Simulation summary

| crystal | space group | system | theory | remark | E_f [eV] |
|---|---|---|---|---|---|
| Ti2Ir2CoCuAl2 | P-4m2, No. 115 | Vac_Ir^{0} (site 2 of 2), 32 atoms per supercell, pure elements as reference | AM05 | doubtful: it includes the strain energy of another functional's geometry | 2.86 |
| LiAgBi2Se4 | P2/m | neutral Bi vacancy (site 2 of 2), 32-atom cell, from the pure elements | rMS-RPBEl | doubtful: it includes the strain energy of another functional's geometry | 2.11 |
| Nb2Pt3S8Se2 | P-3m1 | neutral Pt vacancy (next to 6 Se), 45-atom cell, from the pure elements | optB88-vdW | doubtful: it includes the strain energy of another functional's geometry | 2.73 |
| MoPAs | C2/m | neutral Mo-on-As antisite, 36-atom cell, from the pure elements | r2SCAN-L | doubtful: it includes the strain energy of another functional's geometry | 2.08 |
| Ga4Al2PAs5 | Pm, No. 6 | Vac_Al^{0} (site 2 of 2), 24 atoms per supercell, pure elements as reference | PBEsol | doubtful | 3.57 |
| Ga3N2P | I-4m2, No. 119 | Vac_P^{0}, 30 atoms per supercell, pure elements as reference | PBEsol | - | 0.33 |
| CdZn6S7 | C2, No. 5 | Cu_i^{0}, 28 atoms per supercell, pure elements as reference | HSE06 | doubtful: it includes the strain energy of another functional's geometry | 3.13 |
| Sr2Pt4Zn3Al | P-4m2, No. 115 | Vac_Zn^{0} (4-fold site), 40 atoms per supercell, pure elements as reference | mBEEF | doubtful: it includes the strain energy of another functional's geometry | 1.69 |
| PtBr2I2 | P-1, No. 2 | Vac_I^{0} (site 1 of 2), 30 atoms per supercell, pure elements as reference | MACE-MPA-0+D3(BJ) (machine-learned potential) | - | 2.03 |
| Co3Ni3In2 | Amm2 | neutral In-on-Ni antisite (site 1 of 2), 32-atom cell, from the pure elements | r2SCAN | - | 0.77 |
| YCuAl | P-62m, No. 189 | Vac_Cu^{0} (next to 3 Al and 6 Y), 27 atoms per supercell, pure elements as reference | r2SCAN | - | 1.01 |
| TiAlNb2C4 | P-1, No. 2 | Al_Nb^{0}, 32 atoms per supercell, pure elements as reference | TM | doubtful: it includes the strain energy of another functional's geometry | 2.50 |
| Cd3Zn4S7 | Cm | neutral Zn vacancy (site 4 of 4), 28-atom cell, from the pure elements | r2SCAN | - | 4.66 |
| MnGa2S2Se2 | P1 | neutral S interstitial, 35-atom cell, from the pure elements | PET-OMat-S (machine-learned potential) | - | 1.39 |
| HfZrNbS6 | - | Nb_Zr^{0} in a sheet, 36 atoms per supercell, pure elements as reference | r2SCAN | - | 1.70 |
| Fe8Al | I4/mmm, No. 139 | H_i^{0}, 27-atom supercell, Al-rich conditions | HSE06 | doubtful: it includes the strain energy of another functional's geometry | 0.19 |